Calculated properties

r2SCAN ΔSCF on r2SCAN+rVV10 geometries predicts that a surface Zn atom (bonded to H and 3 O; 1.4 Å below the adsorbate-free surface's top heavy atom) beside reacted SiH3(NiPr2) (split into C6H16NSi (on Ga and O) and H (on Zn)) on bare amorphous InGaZnO4 (coverage 0.86 per nm²) (remark: its lab check passed, but had no case like this; one small patch, and a learned potential made the glass; other products may be lower) has a core-level Zn 2p3/2 binding-energy shift (relative to the substrate's own line) of -0.22 eV, an initial-state part of the Zn 2p3/2 shift (relative to the substrate's own line) of -0.02 eV and a final-state (screening) part of the Zn 2p3/2 shift (relative to the substrate's own line) of -0.20 eV.
PBEsol ΔSCF on r2SCAN+rVV10 geometries predicts that a surface Zn atom (bonded to 3 O, and to O of the adsorbate; 1.4 Å below the adsorbate-free surface's top heavy atom) beside the adsorbed product of the step O-H* + MoO2Cl2 → O-MoO2Cl* + HCl on hydroxylated wurtzite ZnO(0001), with 5.6 bridging OH per nm² (coverage 0.92 per nm²) (remark: its lab check passed, but had no case like this; the slab has an unscreened polarization field; the slab's own field lowers the top's lines by roughly 0.2 eV against the substrate's; the product may have lower forms) has a core-level Zn 2p3/2 binding-energy shift (relative to the substrate's own line) of 0.22 eV.